Computed values

Q: What does DFT (LDA) give for a neutral sulfur-on-tellurium antisite defect (site 1 of 2) in monoclinic Mo$_4$SSe$_5$Te$_2$ (space group Pm) (24-atom cell, from the pure elements)?
A: The formation energy is -1.61 eV.